{"compound": "Ra2ZrSe4", "space_group": "Pbam", "method": "r2SCAN+rVV10", "formation energy per atom [eV/atom]": -1.9}
{"compound": "tetragonal PdAg15H2", "space_group": "I4/mmm", "method": "DFT-r2SCAN", "formation energy per atom [eV/atom]": 0.0}